Computed values

Cd3 Hg1 S4 (P-43m) by r2SCAN+rVV10 => net magnetic moment 0.0 μB/atom
Nb1 Pd3 Te3 (Pmmn) by r2SCAN+rVV10 => net magnetic moment 0.0 μB/atom